{"compound": "cleavage of the Si-O bond of Si(CH3)2-O by OH⁻ in aqueous solution, ring Si(CH3)2O(SiH2O)3 (cluster model of a low-k organosilicate)", "system": "3 extra explicit H2O, [etchant] = 1 M, associative pathway", "method": "B3LYP-D4/C-PCM", "remark": "this method missed its lab check", "ΔG(lower → upper point) at T = 25 °C using the barrier-determining pair from ωB97M-V [kJ mol⁻¹]": 76.6}
{"compound": "the aqueous cleavage of the Si-Si bond of Si(OH)3-SiH2BH3⁻ (a cluster model of boron-doped silicon) by OH⁻", "system": "3 further explicit waters, etchant at 1 mol/L, associative path", "method": "B3LYP-D4/C-PCM", "remark": "this method missed its lab check; continuum solvation is poor at so high a charge", "ΔG(lower → upper point) at T = 25 °C using the barrier-determining pair from ωB97M-V [kJ mol⁻¹]": 108.0}
{"compound": "reaction of F⁻(aq) with the low-k SiOCH model cluster Si(OH)3-CH3 that breaks the Si–C bond", "system": "6 extra explicit H2O, [etchant] = 1 M, associative pathway", "method": "B3LYP-D4/C-PCM", "remark": "this method missed its lab check", "ΔG(lower → upper point) at T = 25 °C using the barrier-determining pair from ωB97M-V [kJ mol⁻¹]": 174.4}
{"compound": "aqueous cleavage of the Si-P bond of Si(OH)3-PH2 (a cluster model of phosphorus-doped silicon) by F⁻", "system": "3 extra explicit H2O, [etchant] = 1 M, associative pathway", "method": "B3LYP-D4/C-PCM", "remark": "this method missed its lab check", "ΔG(lower → upper point) at T = 25 °C using the barrier-determining pair from ωB97M-V [kJ mol⁻¹]": 48.4}
{"compound": "the aqueous cleavage of the Ga-N bond of Ga(OH)2(H2O)-NHGa(OH)2(H2O) (a cluster model of GaN) by HF2⁻", "system": "3 further explicit waters, etchant at 1 mol/L, a path on which the metal first binds the new group", "method": "B3LYP-D4/C-PCM", "remark": "this method missed its lab check; the metal has fewer neighbors than in many solids, so may react far more easily than its film; the metal may hold too few waters; ωB97M-V's barriers on metals are below measured ones; forms with a further bridge, which can be much lower, were left out", "ΔG(lower → upper point) at T = 25 °C using the barrier-determining pair from ωB97M-V [kJ mol⁻¹]": 50.0}
{"compound": "In-P bond oxidation in an aqueous medium with H2O2 as the oxidizing agent (InP represented by an In(OH)2(H2O)-PH2 cluster)", "system": "6 additional explicit water molecules, 1 M etchant, stepwise oxidation", "method": "B3LYP-D4/C-PCM", "remark": "this method missed its lab check; the metal has fewer neighbors than in many solids, so may react far more easily than its film; the metal may hold too few waters; ωB97M-V's barriers on metals are below measured ones", "ΔG(lower → upper point) at T = 25 °C using the barrier-determining pair from ωB97M-V [kJ mol⁻¹]": 97.5}
{"compound": "Si–Br bond cleavage by F⁻ in Si(SiH3)3–Br (a cluster model of halogen-etched silicon) in aqueous solution", "system": "6 extra explicit H2O, [etchant] = 1 M, associative pathway", "method": "B3LYP-D4/C-PCM", "remark": "this method missed its lab check; rough, as its top isn't a saddle", "ΔG(lower → upper point) at T = 25 °C using the barrier-determining pair from ωB97M-V [kJ mol⁻¹]": 34.8}
{"compound": "In-As bond breaking by HF(aq) in InAs modeled as an In(OH)2(H2O)-AsH2 cluster", "system": "explicit solvation by 4 further H2O, 1 mol dm⁻³ etchant, mechanism in which the metal first coordinates the new ligand", "method": "B3LYP-D4/C-PCM", "remark": "this method missed its lab check; the metal has fewer neighbors than in many solids, so may react far more easily than its film; the metal may hold too few waters; ωB97M-V's barriers on metals are below measured ones", "ΔG(lower → upper point) at T = 25 °C using the barrier-determining pair from ωB97M-V [kJ mol⁻¹]": 106.4}
{"compound": "cleavage of the Si–O bond by aqueous HF2⁻ in the Si(OH)2F-OSi(OH)3 cluster model of SiO2", "system": "without additional explicit water molecules, etchant 1 mol L⁻¹, associative route", "method": "B3LYP-D4/C-PCM", "remark": "this method missed its lab check; with so few waters the barrier may be far off", "ΔG(lower → upper point) at T = 25 °C using the barrier-determining pair from ωB97M-V [kJ mol⁻¹]": 31.0}
{"compound": "Y silicate Y-O scission by HF2⁻ (Y(OH)2(H2O)-OSi(OH)3 cluster, aqueous phase)", "system": "explicit solvation by 3 further H2O, 1 mol dm⁻³ etchant, mechanism in which the metal first coordinates the new ligand", "method": "B3LYP-D4/C-PCM", "remark": "this method missed its lab check; the metal has fewer neighbors than in many solids, so may react far more easily than its film; the metal may hold too few waters; ωB97M-V's barriers on metals are below measured ones; forms with a further bridge, which can be much lower, were left out", "ΔG(lower → upper point) at T = 25 °C using the barrier-determining pair from ωB97M-V [kJ mol⁻¹]": 34.7}
{"compound": "the aqueous cleavage of the Zr-O bond of Zr(OH)3-OZr(OH)3 (a cluster model of ZrO2) by HF2⁻", "system": "1 further explicit water, etchant at 1 mol/L, a path on which the metal first binds the new group", "method": "B3LYP-D4/C-PCM", "remark": "this method missed its lab check; the metal has fewer neighbors than in many solids, so may react far more easily than its film; the metal may hold too few waters; with so few waters the barrier may be far off; ωB97M-V's barriers on metals are below measured ones; forms with a further bridge, which can be much lower, were left out", "ΔG(lower → upper point) at T = 25 °C using the barrier-determining pair from ωB97M-V [kJ mol⁻¹]": 67.3}
{"compound": "aqueous cleavage of the Ge-Si bond of Ge(OH)-Si at a corner of a ten-atom cage cut from silicon and capped with H, as on a (111) face, with Si elsewhere (a cluster model of SiGe) by HF2⁻", "system": "reactants plus 3 explicit H2O, etchant conc. 1 M, direct non-adduct route", "method": "B3LYP-D4/C-PCM", "remark": "this method missed its lab check; a lower path may exist; ωB97M-V's barriers for Ge and SiGe are far above those from measured etch rates", "ΔG(lower → upper point) at T = 25 °C using the barrier-determining pair from ωB97M-V [kJ mol⁻¹]": 149.3}
{"compound": "Cd-S bond breaking by HBr(aq) in CdS modeled as a Cd(OH)(H2O)2-SH cluster", "system": "extra explicit H2O: 3, etchant: 1 mol/L, preassociated, pathway: metal binds incoming ligand first", "method": "B3LYP-D4/C-PCM", "remark": "this method missed its lab check; the metal has fewer neighbors than in many solids, so may react far more easily than its film; the metal may hold too few waters; ωB97M-V's barriers on metals are below measured ones", "ΔG(lower → upper point) at T = 25 °C using the barrier-determining pair from ωB97M-V [kJ mol⁻¹]": 63.3}
{"compound": "the aqueous cleavage of the Si-C bond of Si(OH)3-CF3 (a cluster model of a low-k film, as made or after a plasma) by acid hydrolysis with H3O⁺", "system": "3 further explicit waters, etchant at 1 mol/L, associative path", "method": "B3LYP-D4/C-PCM", "remark": "this method missed its lab check; probably too high, as the hydronium must stay beside the bond", "ΔG(lower → upper point) at T = 25 °C using the barrier-determining pair from ωB97M-V [kJ mol⁻¹]": 154.0}
{"compound": "the aqueous cleavage of the Si-N bond of Si(CH3)(OH)2-NHSiH3 (a cluster model of SiCN) by H2PO4⁻", "system": "3 further explicit waters, etchant at 1 mol/L, associative path", "method": "B3LYP-D4/C-PCM", "remark": "this method missed its lab check; ωB97M-V's Si-N barriers are far below those from measured etch rates", "ΔG(lower → upper point) at T = 25 °C using the barrier-determining pair from ωB97M-V [kJ mol⁻¹]": 66.2}
{"compound": "the aqueous cleavage of the Zr-O bond of Zr(OH)F2-OZr(OH)3 (a cluster model of ZrO2) by OH⁻", "system": "3 further explicit waters, etchant at 1 mol/L, hydrolysis", "method": "B3LYP-D4/C-PCM", "remark": "this method missed its lab check; the metal has fewer neighbors than in many solids, so may react far more easily than its film; the metal may hold too few waters; ωB97M-V's barriers on metals are below measured ones; forms with a further bridge, which can be much lower, were left out", "ΔG(lower → upper point) at T = 25 °C using the barrier-determining pair from ωB97M-V [kJ mol⁻¹]": 60.0}